Simulation summary

When the reaction Ru(acac)3* + H* → Ru(acac)2* + Hacac* on Ru(10-15) (Hacac: acetylacetone (enol), acac: acetylacetonate) is calculated with rev-vdW-DF2 (remark: this method missed its lab check; a lower path, on which other bonds change too, may exist; the barrier may be far too high, as the path may not begin at the reactant's lowest pose; only an estimate, as no saddle converged), the E_act vs. separately adsorbed reactants is 1.84 eV.

We ran RPBE//rev-vdW-DF2 on the reaction MoCp(CO)2(NO)* + H* → Mo(CO)2(NO)* + CpH* on Mo(110) (remark: only an estimate, as no saddle converged) and found that its E_act vs. separately adsorbed reactants is 4.09 eV.

We ran rev-vdW-DF2 on the surface reaction AlH(CH3)2* + TiF4* → AlH(CH3)2F* + TiF3* on the Al-terminated γ-TiAl(110) surface (remark: this method missed its lab check) and found that its E_act vs. separately adsorbed reactants is 0.75 eV.

We ran RPBE//rev-vdW-DF2 on the surface step CH3N(C)CHCN(CH)CH3* + O* → CH3N(C)CHCN(C)CH3* + OH* on the (0001) face of cobalt and found that its E_act vs. separately adsorbed reactants is 1.19 eV.

We ran r2SCAN+rVV10//rev-vdW-DF2 on the surface reaction H2* + O* → OH* + H* on the Si-terminated tetragonal MoSi2(112) surface (remark: the same calculation in rev-vdW-DF2 missed its lab check; the surface itself rearranges) and found that its E_act vs. separately adsorbed reactants is 0.68 eV.

We ran optB88-vdW//rev-vdW-DF2 on the reaction NH3* + I* → NH2* + HI* on Si-terminated TiSi(210) (axes b < c < a) (remark: the same calculation in rev-vdW-DF2 missed its lab check; a lower minimum lies just before the saddle) and found that its E_act vs. separately adsorbed reactants is 1.67 eV.

We ran RPBE//rev-vdW-DF2 on the step HI* + O* → OH* + I* on the (111) facet of Rh (remark: a lower minimum lies just before the saddle) and found that its E_act vs. separately adsorbed reactants is 0.11 eV.

When the reaction Cu(Me-amd)* + H* → Cu* + HMe-amd* on Cu(111) (HMe-amd: N,N'-dimethylacetamidine, Me-amd: N,N'-dimethylacetamidinate) is calculated with optB88-vdW//rev-vdW-DF2 (remark: the same calculation in rev-vdW-DF2 missed its lab check; the saddle is only one stage's, and another may be higher; DFT didn't follow the whole path), the E_act vs. separately adsorbed reactants is 0.79 eV.